Calculated properties

With PBEsol, we obtain for neutral Zr_Te (next to 2 Ti and 1 Zr) in a sheet of Zr2TiTe6 (27 atoms per supercell) (remark: doubtful) a work function of 4.76 eV. With OFR2, we obtain for V3N2(0001) surface [R-3c, rhombohedral] (9.4 Å thick film) a work function of 5.07 eV. With HSE12s, we obtain for a (010) film of InAuZrTe3 (about 8 Å thick (on the ordered crystal's own axes), with Ag for the outermost In) (remark: doubtful) a work function of 4.31 eV. Calculations on a (10-10) thin film of Zr6CuAs2 (film thickness ~13 Å, plane indexed on the ordered lattice, Ti replacing the outermost Zr atoms) with HSE06 (remark: doubtful) yield a work function of 3.56 eV. Calculations on the (11-20) surface of CaVB4 [P6/mmm] (7.6 Å film) with BEEF-vdW yield a work function of 3.69 eV. Calculations on the (101) surface of L10 VIr [P4/mmm] (17.4 Å film) with r²SCAN+D3(BJ)-ATM yield a work function of 4.55 eV. With LDA, we obtain for Sc2TiZn3(101) surface [P4/mmm, tetragonal] (12.3 Å thick film) a work function of 3.85 eV. Calculations on the (110) surface of BaSr [Fd-3m] (10.1 Å film) with PBEsol yield a work function of 2.51 eV. With PBEsol, we obtain for Nb3Pd(010) surface [Cmmm, orthorhombic] (6.6 Å thick film) a work function of 4.50 eV. Calculations on ZrNbSb(100) surface [Pnma, orthorhombic] (11.0 Å thick film) with PBEsol yield a work function of 3.21 eV. Calculations on Sr3Au2Sn(110) surface [P4/mmm, tetragonal] (8.0 Å thick film) with HSE06 yield a work function of 2.71 eV. With vdW-DF2, we obtain for La4PdZn(101) surface [P4/mcc, tetragonal] (9.3 Å thick film) a work function of 3.26 eV. Calculations on Ta4In(001) surface [I4/m, tetragonal] (3.5 Å thick film) with WC yield a work function of 3.69 eV. With HISS, we obtain for Zr2AgIn(110) surface [P4/mmm, tetragonal] (4.4 Å thick film) a work function of 3.91 eV. Calculations on TaCo2Ni(100) surface [I-4m2, tetragonal] (5.4 Å thick film) with PBEsol yield a work function of 4.62 eV. With HSE12s, we obtain for BaZn2Al(11-20) surface [R-3m, rhombohedral] (6.6 Å thick film) a work function of 3.22 eV. With HSE06, we obtain for a (0001) thin film of Cr2Mn (~12 Å slab cut parallel to the {111} planes of the cubic parent structure) a work function of 4.13 eV. Calculations on Pd_Pt in a sheet of PtSe4 (on 1 of 4 sublattice sites) with r²SCAN+rVV10 yield a work function of 5.18 eV. With LDA, we obtain for Hf2MoPd(110) surface [Fm-3m, cubic] (6.9 Å thick film) a work function of 4.54 eV. Calculations on the (110) surface of Au4Al [I4/m] (10.2 Å film) with PBEsol yield a work function of 5.20 eV. Calculations on Hg_Ga in a sheet of InGaSTe (on 1 of 9 sublattice sites) with r²SCAN (remark: doubtful) yield a work function of 5.78 eV. Calculations on the (100) surface of TaRuCo2 [I4/mmm] (9.2 Å film) with HISS yield a work function of 4.39 eV. With LDA, we obtain for LaIrSbO(101) surface [P4/nmm, tetragonal] (7.6 Å thick film) a work function of 3.88 eV. Calculations on Mg3Ag3Zn2(100) surface [Immm, orthorhombic] (8.3 Å thick film) with vdW-DF-C09 yield a work function of 3.31 eV. Calculations on the (001) surface of Ba2SnBi2 [Immm] (10.2 Å film) with MGGAC yield a work function of 1.09 eV. With r²SCAN, we obtain for a (001) thin film of MgZrSn (film thickness ~8 Å, plane indexed on the ordered lattice, Pb replacing the outermost Sn atoms) a work function of 4.12 eV. Calculations on MgTiN2(10-10) surface [R-3m, rhombohedral] (6.1 Å thick film) with MGGAC yield a work function of 4.42 eV. With PBEsol, we obtain for the (001) surface of MgRhIn2 [Cmcm] (16.8 Å film) a work function of 3.90 eV. Calculations on RhPt5(100) surface [Cmmm, orthorhombic] (9.7 Å thick film) with r²SCAN+SOC yield a work function of 5.59 eV. In experiments on Ti (hcp, P63/mmc), the work function is 4.33 eV. Calculations on omega-phase Ti(10-11) surface (6.8 Å thick film) with r²SCAN+rVV10 yield a work function of 4.14 eV. With HSEsol, we obtain for a (10-10) thin film of TaPd3 (film thickness ca. 14 Å, Miller–Bravais indices {10-10} in the underlying hexagonal lattice) a work function of 4.88 eV. Calculations on In2S(10-10) surface [P31m, trigonal] (11.4 Å thick film) with PBEsol yield a work function of 4.08 eV.